Computed values

When the carbon-oxygen pair (C_Al–O_i) in α-aluminum oxide (space group R-3c) (charge state -1) is calculated with DFT-r2SCAN (remark: such values missed their lab check, which had only other elements), the initial-state Al 2p binding-energy shift from the perfect crystal (one atom 2.8 Å from the defect's centre) is -0.36 eV, the initial-state Al 2p binding-energy shift from the perfect crystal (one atom 2.9 Å from the defect's centre, the lower in value of 2 sorts there) is -0.15 eV, the initial-state Al 2p binding-energy shift from the perfect crystal (one atom 2.9 Å from the defect's centre, the higher in value of 2 sorts there) is -0.04 eV, the initial-state Al 2p binding-energy shift from the perfect crystal (one atom 3.0 Å from the defect's centre) is -0.50 eV, the initial-state Al 2p binding-energy shift from the perfect crystal (one atom 3.1 Å from the defect's centre) is -0.93 eV and the initial-state Al 2p binding-energy shift from the perfect crystal (one atom 3.2 Å from the defect's centre, the lower in value of 2 sorts there) is -0.74 eV.
When a scandium substitutional on aluminum (ScAl) in AlN (aluminum nitride) (charge state 0) is calculated with DFT-r2SCAN (remark: such values missed their lab check, which had only other elements), the initial-state Al 2p binding-energy shift from the perfect crystal (mean over 2 atoms 3.1 Å from the defect's centre, the lower in value of 2 sorts there) is -0.07 eV, the initial-state Al 2p binding-energy shift from the perfect crystal (mean over 4 atoms 3.1 Å from the defect's centre, the higher in value of 2 sorts there) is -0.01 eV, the initial-state Al 2p binding-energy shift from the perfect crystal (mean over 4 atoms 3.2 Å from the defect's centre) is -0.03 eV and the initial-state Al 2p binding-energy shift from the perfect crystal (one atom 4.9 Å from the defect's centre) is 0.17 eV.